Simulation summary

Formula  Symmetry  Case  Theory  Remark  Result
thermal ALD of CuAl2 on Al/Cu-terminated θ-CuAl2(101) from Cu(hfac)(vtms), then Al(C2H5)3  -  doses: 10 Pa for 2 s then 100 Pa for 10 s, with 5 s purges, hfac: hexafluoroacetylacetonate, vtms: vinyltrimethylsilane, SiC5H12  a mean-field microkinetic model on RPBE//rev-vdW-DF2 (worse than guessing on published processes)  this model missed its lab check; the precursor already loosens a ligand as it lands; the model has no sink for the precursor's carbon, so any that stays limits growth; saturation is unsure, as dense layers rebuild the surface; no growth of CuAl2, with solid Al2O3 favoured; that may be false, as this functional puts deposition too far uphill; the co-reactant alone keeps depositing its own metal; not yet steady  net growth per cycle (GPC) of Al at 300 °C 0.12 atoms/nm²; net growth per cycle (GPC) of Cu at 300 °C 0.0079 atoms/nm²
monoclinic hafnium oxide  -  La_Hf-C_O pair, charge 0, spin 1/2, on the O site with 4 Hf at a mean 2.20 Å, about C1 symmetry, nucleus: La with 6 O at 2.24 to 2.45 Å and 1 C at 2.56 Å, part of the defect, 2.56 Å from the atom with the most spin  PBEsol on HSE06 geometries  the isotropic part lacks core polarization  ¹³⁹La isotropic hyperfine coupling constant -0.82 MHz; ¹³⁹La dipolar hyperfine term A_dip (A∥ = A_iso + 2A_dip) 19.8 MHz
Si (silicon)  Fd-3m  Pd interstitial at the perfect screw dislocation, Burgers vector 1/2⟨110⟩, line along ⟨110⟩, core structure: glide set, reconstructed with a double period, one defect per 15.4 Å of line  HSE06 on r²SCAN geometries  the same calculation in r2SCAN missed its lab check  Eb to the dislocation (Eb > 0 attractive), EF − E_VBM = 0.22 eV 1.14 eV; Eb to the dislocation (Eb > 0 attractive), EF − E_VBM = 0.95 eV 1.14 eV
HfO2:Sc (Pca2₁, 12.5% cation-site substitution, 3.12% of O sites vacant for charge balance)  -  (111) epitaxial film, biaxial strain of 0%, alloy modelled by one Hf28Sc4O62 SQS, spatially uniform switching where the spacer layers turn polar and the polar layers turn into spacers  LDA  not checked against measurements  polarization reversal barrier 59.2 meV per formula unit; ΔE between final and initial polarization states, E_final − E_initial, with dopants kept on their original sites 31.3 meV per formula unit; switched charge density along c divided by two (Ps) 47.3 μC/cm²
the reaction Ti(CH3)2Cp2(g) + 10 SiH2Cl2(g) → TiSi(s) + CpH(g) + 2 SiHCl3(g) + 7 SiCl2(g) + 7 CH4(g)  -  -  r²SCAN+rVV10//rev-vdW-DF2  this method missed its lab check, putting depositions too far uphill  ΔE_rxn (electronic) 4.36 eV; reaction Gibbs energy at 200 °C with all gaseous species at partial pressures of 1 bar 0.75 eV; reaction Gibbs energy at 300 °C with all gaseous species at partial pressures of 1 bar -0.12 eV; reaction Gibbs energy at 400 °C with all gaseous species at partial pressures of 1 bar -0.98 eV
α-quartz SiO2(0001) with 9.7 geminal silanols/nm² and 2.8 added HF/nm²  -  one impact of a neutral 25 eV Ar atom, incident along the normal, aimed at a point 0.1 Å from the highest Si atom, on a line that passes 1.57 Å from H 1.6 Å above the top and 1.78 Å from O 1.6 Å above the top, slab at 0 K, at the moment of the greatest force on the projectile  r²SCAN+rVV10 on r²SCAN geometries  not checked against measurements; one trajectory, not a mean  PE vs. resting slab + distant projectile 9.30 eV
arsenic dangling bond backed by two gallium atoms in the vicinity of the interface of Al2O3 with arsenic-terminated GaAs(001)  -  0.7 Å into the GaAs from interface 1, the upper As-terminated (001) face of GaAs against Al2O3, total charge 0, reaction: among the atoms of As-H + H2O, a step that breaks As-H and O-H and forms As-As, Al-O and H-H  RPBE  one path at one site in one model; not checked against measurements  ΔEIS relative to a lone neutral passivated DB and H2O gas 0.57 eV; EFS relative to isolated neutral passivated site + H2O(g) -0.22 eV
H interstitial near the amorphous Al2O3/amorphous SiO2 interface  -  3.6 Å from interface 1 in a-SiO2, bonded to 1 O for q = +1 and to 1 Si for q = -1  HSE06  one site in one model; a metastable level; its depth differs with its charge; this method missed its lab check; includes rebonding  ΔQ (+1/0) 3.7 amu^½ Å
C (carbon)  Fd-3m  interstitial Ru (Ru_i) diffusion, path: the lowest for long-range travel, charge 0  HSE06  a change of spin could lower the barrier; a rival form or path lies close; the same calculation in r2SCAN missed its lab check  migration volume ΔVm = ∂Em/∂P 0.8 Å3; lowest slope of migration energy vs. tensile biaxial strain in the (001) plane among hop orientations -351 meV/%; maximum ∂Em/∂ε_biax over orientations, (001) plane, tensile strain positive 191 meV/%; lower limit over orientations of the slope of hopping barrier versus tensile strain, uniaxial loading along [110] -204 meV/%; maximum strain derivative of the migration barrier over orientations, uniaxial stress along [110] (tensile strain positive) 176 meV/%
AlSc  Pm-3m  Mg in solid solution, chemical potentials bounded by the elemental phases or spontaneous vacancy formation, competing compounds not considered  r²SCAN  this method missed its lab check; this route is in doubt  Q (V_Sc mechanism, equilibrium, Sc-rich, from the most stable site) 4.17 eV; activation energy for Al-vacancy-mediated diffusion at equilibrium under Sc-rich conditions, referenced to the most stable site 3.36 eV; activation energy for Sc-vacancy-mediated diffusion at equilibrium under Al-rich conditions, referenced to the most stable site 1.85 eV; Q (V_Al mechanism, equilibrium, Al-rich, from the most stable site) 4.98 eV
amorphous phase of In-Ga-Zn-O with 3:1:1 cation stoichiometry  -  In atom (with a share of the trapped electrons; neighbours O at 2.17, 2.22, 2.26, 2.29 and 2.34 Å; nearest metal In at 2.86 Å; 1.82 Å from the defect) at an O vacancy with one H 2.8 Å away (charge -1; as H on metal; the missing O was bonded to 3 In; the metals nearest to the vacant site are In at 1.6 Å, In at 1.8 Å, In at 2.3 Å, In at 3.2 Å and Ga at 3.6 Å)  HSE06 on r²SCAN geometries  such values missed their lab check, which had only other elements; a learned potential made the glass; it may ionize in a larger cell; metals trap two of the electrons, and in HSE06 such forms are almost never as stable as charge +1  ¹¹⁵In NMR quadrupolar coupling parameter C_Q 192 MHz; quadrupole asymmetry parameter η 0.52
α-gallium nitride  -  V_N-Mn_Ga pair, +1 charge state, spin-2, near-Cs symmetry  HSE06  -  net unpaired spin on all gallium atoms combined 0.14 electrons; net unpaired spin on all manganese atoms combined 3.88 electrons; net unpaired spin on all nitrogen atoms combined -0.02 electrons